Calculated properties

[r2SCAN shifted to the HSE06 gap] MgTeO4 [Cmmm]: threshold energy for direct absorption of 1 per micrometer = 3.59 eV, calculated onset–gap separation (E_onset − E_gap) = 0.82 eV, threshold energy for direct absorption of 10 per micrometer = 4.72 eV, direct absorption coefficient at 589 nm = 0.00 per μm, photovoltaic efficiency limit of a 0.5 μm film from direct optical transitions = 1.0 %